r²SCAN gives SrCrTeO6 (P-31c, no. 163) (remark: without LO-TO splitting) a highest zone-center phonon frequency of 734 cm-1. GGA-PBEsol gives brownmillerite Ca2MnAlO5 a plasma energy (carriers by spin, majority) of 1.8 eV, a states at Fermi level (carriers by spin, majority) of 0.082 per eV per atom, an electron phonon coupling lambda (carriers by spin, majority) of 1.31 and a transport electron phonon coupling (carriers by spin, majority) of 1.07. r²SCAN predicts that SrAg2SnSeS3 (P1, no. 1) (remark: signs depend on the cell's orientation) has a second-harmonic coefficient (d13) of 1.59 pm/V, a second-harmonic coefficient (d31) of 1.51 pm/V, a second-harmonic coefficient (d32) of 1.50 pm/V and a second-harmonic coefficient (d16) of 0.41 pm/V. HSE06 + spin-orbit coupling gives conduction electrons in InAl2N3 (Cc, no. 9) a Seebeck coefficient at 300 K (doping 1e+18 per cm³) of -320 μV/K, a Seebeck coefficient at 300 K (doping 1e+19 per cm³) of -141 μV/K and a Seebeck coefficient at 300 K (doping 1e+20 per cm³) of -38 μV/K. r²SCAN+U predicts that Fe3Al2Si3O12 (Cc, no. 9) has a rms displacement at 298 K (Fe, a) of 0.086 Å, a rms displacement at 298 K (Fe, b) of 0.086 Å, a rms displacement at 298 K (Fe, c) of 0.086 Å, a rms displacement at 298 K (Al, a) of 0.059 Å, a rms displacement at 298 K (Al, b) of 0.059 Å and a rms displacement at 298 K (Al, c) of 0.059 Å. r²SCAN+U gives ZnNiF4 (P-1, no. 2) (temperature: 300 K) a median free path (heat carriers) of 8.1 nm, a median speed (heat carriers) of 2.5 km/s and a median lifetime (heat carriers) of 3.0 ps. r²SCAN gives Zn2OSe (I-42d, no. 122) (remark: signs depend on the cell's orientation) a piezoelectric stress coefficient (e14) of -0.34 C/m² and a piezoelectric stress coefficient (e36) of -0.28 C/m². r²SCAN predicts that BaSb2O6 (P-31m, no. 162) has an electron Frohlich coupling of 2.39, an electron polaron binding of 121 meV, an electron polaron mass of 0.70 m_e and a mean longitudinal polar phonon of 49 meV.